Simulation summary

r2SCAN+rVV10 gives BaCdSe2 in P3m1 a density of 5.16 g/cm^3, an E_compound − E_competing phases of 172 meV per atom and an E_coh of 3.65 eV per atom.